Simulation summary

Q: What does r²SCAN give for an O atom (bonded to 1 Ga and 3 Zn; 2.51 Å from the defect) at interstitial H (charge -1; as H on metal; nearest metals Zn at 1.6 Å, Zn at 1.9 Å, In at 2.5 Å, Zn at 2.7 Å and In at 2.8 Å) in a-InGaZnO<sub>4</sub> cooled at a rate of 3 × 10¹² K/s (remark: not checked against measurements; a learned potential made the glass; usually not the lowest form at this charge; includes a lasting rearrangement of the glass; without the cell's charged background, about 0.2 eV higher per unit of positive charge; with the core hole its sign may differ)?
A: The O 1s binding energy shift in the initial-state approximation, relative to the O mean in the pristine film is -0.02 eV and the initial-state O 1s core-level shift (CLS) from the same atom's binding energy in the pristine structure is -0.14 eV.